Calculations on SiO₂ in the laumontite (LAU) framework at 3 bar and 385 K (Xe, single gas) with the DFT code (rVV10) yield a guest diffusion barrier of 7.80 RT and a log10(K_H [mmol g⁻¹ bar⁻¹]) of 1.57.